DFT results

compound; symmetry; theory; remark; electron effective mass [electron masses]
Zr2TaNb5O12; P1; r2SCAN+D3(BJ)-ATM; doubtful; 2.38
Pb2BiInS5; Cmc2_1; GAM; doubtful: it relaxed to a cell whose proportions differ from the given one's by over 8%; 0.33
CsYSSe; R3m; GGA-PBEsol; -; 0.51
Ca6GeO8; Fm-3m; r²SCAN; -; 0.42